c-elemental silicon, Bi on a lattice site adjacent to a C interstitial, charge +1, Cs symmetry, local vibrational mode: the highest of 3
functional: HSE06 at r²SCAN's lattice
vibrational wavenumber in the harmonic approximation using a cell with 64 sites and a single k point: 1023 1/cm

α-quartz silicon dioxide, C dopant on an O site adjacent to a F interstitial, charge +1, C1 symmetry, local vibrational mode: the highest of 2, mainly a stretch of F-C
functional: PBEsol at r²SCAN's lattice
remark: its lab check passed, but had no case like this
harmonic vibrational wavenumber: 1329 1/cm